First-principles data

Within r2SCAN+U, NiSnF4 (P-1, #2) is found to have an average frequency weighted by the Ni partial VDOS of 230 cm-1, an average frequency weighted by the Sn partial VDOS of 110 cm-1 and an average frequency weighted by the F partial VDOS of 273 cm-1. Within DFT (r2SCAN), CuCrTeO6 (P4_2nm, #102) is found to have an average frequency weighted by the Cu partial VDOS of 235 cm-1, an average frequency weighted by the Cr partial VDOS of 307 cm-1, an average frequency weighted by the Te partial VDOS of 240 cm-1 and an average frequency weighted by the O partial VDOS of 449 cm-1. Within r2SCAN+rVV10, ScInTe3 (Cmc21) is found to have an average frequency weighted by the Sc partial VDOS of 176 cm-1, an average frequency weighted by the In partial VDOS of 115 cm-1 and an average frequency weighted by the Te partial VDOS of 98 cm-1. Ca4Ag3F12 (Im-3) was studied in DFT (r2SCAN), where its average phonon frequency ⟨ω⟩ equals 206 cm-1, its Debye temperature from the mean phonon frequency equals 395 K, its maximum phonon gap equals 13 cm-1, its ZPE equals 38.3 meV per atom and its isochoric specific heat capacity (298 K) equals 0.601 J g⁻¹ K⁻¹. Within r2SCAN+rVV10, MgHg3Se4 (I-42m) is found to have an average frequency weighted by the Mg partial VDOS of 245 cm-1, an average frequency weighted by the Hg partial VDOS of 57 cm-1 and an average frequency weighted by the Se partial VDOS of 143 cm-1. Ni3GeSe2S2 (C2, #5) was studied in DFT (r2SCAN), where its average phonon frequency ⟨ω⟩ equals 191 cm-1, its Debye temperature from the mean phonon frequency equals 367 K, its maximum phonon gap equals 57 cm-1, its ZPE equals 35.6 meV per atom and its isochoric specific heat capacity (298 K) equals 0.389 J g⁻¹ K⁻¹. CrTiTaO6 (P4_2nm, #102) was studied in r2SCAN+U, where its average frequency weighted by the Cr partial VDOS equals 308 cm-1, its average frequency weighted by the Ti partial VDOS equals 293 cm-1, its average frequency weighted by the Ta partial VDOS equals 158 cm-1 and its average frequency weighted by the O partial VDOS equals 462 cm-1. Within DFT (r2SCAN), Ho(SeO3)F (P2_1/c, #14) is found to have an average frequency weighted by the Ho partial VDOS of 135 cm-1, an average frequency weighted by the Se partial VDOS of 266 cm-1, an average frequency weighted by the O partial VDOS of 433 cm-1 and an average frequency weighted by the F partial VDOS of 301 cm-1. Tb3ONSe2 (C2/m, #12) was studied in DFT (r2SCAN), where its average frequency weighted by the Tb partial VDOS equals 129 cm-1, its average frequency weighted by the O partial VDOS equals 406 cm-1, its average frequency weighted by the N partial VDOS equals 483 cm-1 and its average frequency weighted by the Se partial VDOS equals 141 cm-1. CsNaTe (P4/nmm) was studied in r2SCAN+rVV10, where its average frequency weighted by the Cs partial VDOS equals 51 cm-1, its average frequency weighted by the Na partial VDOS equals 151 cm-1 and its average frequency weighted by the Te partial VDOS equals 73 cm-1. Within DFT (r2SCAN), CaCuP4O12 (C2/c, #15) is found to have an average frequency weighted by the Ca partial VDOS of 227 cm-1, an average frequency weighted by the Cu partial VDOS of 185 cm-1, an average frequency weighted by the P partial VDOS of 637 cm-1 and an average frequency weighted by the O partial VDOS of 527 cm-1. Within r2SCAN+U, bilayer nickelate La3Ni2O6 is found to have an average frequency weighted by the La partial VDOS of 139 cm-1, an average frequency weighted by the Ni partial VDOS of 210 cm-1 and an average frequency weighted by the O partial VDOS of 354 cm-1. Na4UMo4O16 (I41/a) was studied in r2SCAN+U, where its average frequency weighted by the Na partial VDOS equals 178 cm-1, its average frequency weighted by the U partial VDOS equals 116 cm-1, its average frequency weighted by the Mo partial VDOS equals 286 cm-1 and its average frequency weighted by the O partial VDOS equals 430 cm-1. Sr2TaVO6 (I4/m, #87) was studied in r2SCAN+U, where its average frequency weighted by the Sr partial VDOS equals 128 cm-1, its average frequency weighted by the Ta partial VDOS equals 188 cm-1, its average frequency weighted by the V partial VDOS equals 312 cm-1 and its average frequency weighted by the O partial VDOS equals 417 cm-1. RuAsO4 (I41md) was studied in DFT (r2SCAN), where its average frequency weighted by the Ru partial VDOS equals 273 cm-1, its average frequency weighted by the As partial VDOS equals 258 cm-1 and its average frequency weighted by the O partial VDOS equals 475 cm-1. Within r2SCAN+rVV10, P-Cu2WS4 is found to have an average frequency weighted by the Cu partial VDOS of 146 cm-1, an average frequency weighted by the W partial VDOS of 169 cm-1 and an average frequency weighted by the S partial VDOS of 278 cm-1. cubic YOF (F-43m, #216) was studied in DFT (r2SCAN), where its average frequency weighted by the Y partial VDOS equals 190 cm-1, its average frequency weighted by the O partial VDOS equals 392 cm-1 and its average frequency weighted by the F partial VDOS equals 332 cm-1. Ba(BrO3)2 (C2/c) was studied in DFT (r2SCAN), where its average frequency weighted by the Ba partial VDOS equals 95 cm-1, its average frequency weighted by the Br partial VDOS equals 256 cm-1 and its average frequency weighted by the O partial VDOS equals 396 cm-1. Within r2SCAN+U, GaWMoO6 (Pc, #7) is found to have an average frequency weighted by the Ga partial VDOS of 224 cm-1, an average frequency weighted by the W partial VDOS of 179 cm-1, an average frequency weighted by the Mo partial VDOS of 243 cm-1 and an average frequency weighted by the O partial VDOS of 468 cm-1. In2SnSe (I-42d) was studied in r2SCAN+rVV10, where its average frequency weighted by the In partial VDOS equals 106 cm-1, its average frequency weighted by the Sn partial VDOS equals 122 cm-1 and its average frequency weighted by the Se partial VDOS equals 129 cm-1. Within r2SCAN+rVV10, BaAg2SiSe2S2 (C2, #5) is found to have an average frequency weighted by the Ag partial VDOS of 71 cm-1, an average frequency weighted by the Ba partial VDOS of 81 cm-1, an average frequency weighted by the Si partial VDOS of 376 cm-1, an average frequency weighted by the Se partial VDOS of 145 cm-1 and an average frequency weighted by the S partial VDOS of 233 cm-1. Zn3Ta2O8 (C2/c) was studied in DFT (r2SCAN), where its average frequency weighted by the Zn partial VDOS equals 186 cm-1, its average frequency weighted by the Ta partial VDOS equals 175 cm-1 and its average frequency weighted by the O partial VDOS equals 464 cm-1. KAs4O6(N3) (P6/mmm, #191) was studied in DFT (r2SCAN), where its average frequency weighted by the K partial VDOS equals 86 cm-1, its average frequency weighted by the As partial VDOS equals 230 cm-1, its average frequency weighted by the O partial VDOS equals 462 cm-1 and its average frequency weighted by the N partial VDOS equals 584 cm-1. Within DFT (r2SCAN), langasite-type La3Ga5ZrO14 is found to have an average frequency weighted by the La partial VDOS of 125 cm-1, an average frequency weighted by the Ga partial VDOS of 249 cm-1, an average frequency weighted by the Zr partial VDOS of 230 cm-1 and an average frequency weighted by the O partial VDOS of 430 cm-1. Within DFT (r2SCAN), SrCu4Sn2 (I4/mcm, #140) is found to have an average frequency weighted by the Sr partial VDOS of 106 cm-1, an average frequency weighted by the Cu partial VDOS of 133 cm-1 and an average frequency weighted by the Sn partial VDOS of 122 cm-1. Ag2GeTe3 (Cmc21) was studied in r2SCAN+rVV10, where its average frequency weighted by the Ag partial VDOS equals 79 cm-1, its average frequency weighted by the Ge partial VDOS equals 171 cm-1 and its average frequency weighted by the Te partial VDOS equals 106 cm-1. Within r2SCAN+U, CrVO5 (Pnma) is found to have an average frequency weighted by the Cr partial VDOS of 450 cm-1, an average frequency weighted by the V partial VDOS of 303 cm-1 and an average frequency weighted by the O partial VDOS of 439 cm-1. Within DFT (r2SCAN), Y2(SO4)3 (R-3c) is found to have an average frequency weighted by the Y partial VDOS of 192 cm-1, an average frequency weighted by the S partial VDOS of 704 cm-1 and an average frequency weighted by the O partial VDOS of 495 cm-1. Within r2SCAN+U, Cs3Mo4O4(PO4)3 (P1, #1) is found to have an average frequency weighted by the Cs partial VDOS of 43 cm-1, an average frequency weighted by the Mo partial VDOS of 228 cm-1, an average frequency weighted by the P partial VDOS of 625 cm-1 and an average frequency weighted by the O partial VDOS of 488 cm-1. Ca3AlP3 (Cmce, #64) was studied in DFT (r2SCAN), where its average frequency weighted by the Ca partial VDOS equals 165 cm-1, its average frequency weighted by the Al partial VDOS equals 318 cm-1 and its average frequency weighted by the P partial VDOS equals 234 cm-1. Tl2SiF6 (Fm-3m, #225) was studied in DFT (r2SCAN), where its average frequency weighted by the Tl partial VDOS equals 44 cm-1, its average frequency weighted by the Si partial VDOS equals 547 cm-1 and its average frequency weighted by the F partial VDOS equals 327 cm-1. Within r2SCAN+U, ordered Hf0.5Ti0.5F3 (R-3m, #166) is found to have an average frequency weighted by the Hf partial VDOS of 169 cm-1, an average frequency weighted by the Ti partial VDOS of 263 cm-1 and an average frequency weighted by the F partial VDOS of 272 cm-1.